## ordered Nb₃Se₀.₅S₁.₅ (Amm2, No. 38)
r2SCAN+D3(BJ) results
ρ_calc: 6.854 g/cm3
mean NN distance: 2.569 Å
a-axis length: 4.727 Å
lattice constant b: 4.727 Å
unit cell dimension c: 15.89 Å
mean nearest-neighbour (NN) distance of selenium for a coordination number of 5: 2.691 Å

## Ag2CuAl (P2/m), neutral Al vacancy, 32-atom cell, from the pure elements
GGA-PBEsol results
formation energy E_f: 1.34 eV

## Ir₄Pt₅ (I4/mmm, No. 139), (100) face, film thickness 12.4 Å
GGA-PBEsol results
electronic density of states near the Fermi level (within about 0.2 eV): 1.610 states/eV per atom

## Co₂Ni₂InSb (P-6m2, No. 187)
HSE results
remark: not the ground state
magnetization M: 0.57 μB per atom

## Ga₅Al₂As₇ (Imm2, No. 44), silicon dopant on a gallium site (site 3 of 3), 1 of 10 replaced
DFT-LDA results
remark: doubtful: it includes the strain energy of another functional's geometry
substitution energy E_sub: 1.35 eV

## TiTaMoIr, (110) slab, thickness ≈ 9 Å
HISS+SOC results
calculated band gap: 0.00 eV

## BaMg₄Pd (Pmma, No. 51), neutral missing palladium atom, simulation box of 24 atoms
HISS results
electronic density of states near the Fermi level (within about 0.4 eV): 0.511 states/eV per atom

## La₃Co₂Sn₇ (P2/m, No. 10), neutral missing tin atom (site 1 of 4), simulation box of 24 atoms
r²SCAN results
mean outward relaxation of the nearest neighbours around the defect: -0.015 Å
maximum displacement of a host atom from its unrelaxed position: 0.035 Å

## YRuZn₂ (I4/mmm, No. 139), neutral missing ruthenium atom, simulation box of 32 atoms
GGA-PBEsol results
electronic density of states near the Fermi level (within about 0.4 eV): 0.408 states/eV per atom

## TaAsTe (Immm, No. 71), (001) face, film thickness 19.3 Å
r2SCAN+SOC results
E_vac − EF: 4.90 eV

## θ-MnN, cadmium dopant on a manganese site, 1 of 16 replaced
r2SCAN+rVV10 results
substitution energy E_sub: 3.13 eV

## ordered Hf₀.₅Zr₀.₅Ir₂Zn (P4/mmm, No. 123), scandium dopant on a zirconium site, 1 of 4 replaced
r2SCAN+SOC results
remark: doubtful
electronic density of states near the Fermi level (within about 0.4 eV): 0.157 states/eV per atom

## geikielite (MgTiO₃), cadmium dopant on a titanium site, Cd doping level: 25%
HSE results
calculated maximum bandgap in the neighbourhood of the Fermi energy: 3.036 eV
calculated gap between the highest occupied and lowest unoccupied levels: 1.338 eV
net magnetic moment of the simulation cell (spin only): 2 Bohr magnetons
maximum site-projected spin moment: 0.553 Bohr magnetons
experiment: undoped MgTiO3 (geikielite, R-3): band gap 3.7 eV

## Hf₂Ni₂AlSb (I-42d, No. 122)
HSE results
calculated Eg^dir: 0.654 eV
hole eff. mass (directional harmonic avg.): 0.620 mₑ

## AgCd₂GaO₄ (I-42m, No. 121), (100) face, film thickness 7.7 Å
DFT-LDA results
remark: doubtful: it includes the strain energy of another functional's geometry
surface energy σ: 1.26 J m-2

## La3Ag5Zn6 (C2/m), neutral Ag-on-La antisite (17-fold site), 28-atom cell, from the pure elements
PET-OMAD-S (machine-learned potential) results
formation energy E_f: 1.93 eV